First-principles data

rhodium vanadate (RhVO₄) in Pnc2, orthorhombic | r2SCAN | electron mass parallel to the a-axis 1.6 m_e | m_e* along b 1.8 m_e | electron m* (∥ c) 2.4 m_e
Sc6NiIn2 in P-62m | r2SCAN | reflectivity for light of wavelength 450 nm 42 % | reflectivity for light of wavelength 550 nm 44 % | reflectivity for light of wavelength 633 nm 49 % | reflectivity for light of wavelength 650 nm 50 %
C₆H₁₈N₂O₆P₂ in P2₁/c, monoclinic | r2SCAN with spin–orbit coupling | VB spin splitting 0.00 meV | linear-in-k valence-band spin-splitting parameter 0.00 eV Å | magnitude of the conduction-band spin splitting 0.00 meV | spin-splitting coefficient α for conduction electrons 0.00 eV Å
TlCuVCl₅ in C2/c, monoclinic | r2SCAN+U+rVV10 | mean atomic volume 23.8 Å³/atom
MgRh6Si4 in P-6m2 | r2SCAN | ε_2 at 0.5 eV excluding the intraband (Drude) term 35 | ε_2 at 0.75 eV excluding the intraband (Drude) term 28 | ε_2 at 1 eV excluding the intraband (Drude) term 25 | ε_2 at 1.25 eV excluding the intraband (Drude) term 25 | ε_2 at 1.5 eV excluding the intraband (Drude) term 24 | ε_2 at 2 eV excluding the intraband (Drude) term 19
NaBaPS₄ in P2₁/m, monoclinic | r2SCAN+rVV10 | energy separation between the two highest valence bands 0.09 eV
KLi₆RuO₆ in R3̄m, rhombohedral | r2SCAN | number of electrons in occupied 3p states per K atom 5.9 | VBM-referenced center of mass of the occupied K 3p partial DOS -13.09 eV | number of electrons in occupied 4d states per Ru atom 5.5 | VBM-referenced center of mass of the occupied Ru 4d partial DOS -3.80 eV | number of electrons in occupied 2p states per O atom 5.2 | VBM-referenced center of mass of the occupied O 2p partial DOS -2.15 eV
CsPbCuF₆ in Imma, orthorhombic | HSE06 | computed electronic band gap 1.51 eV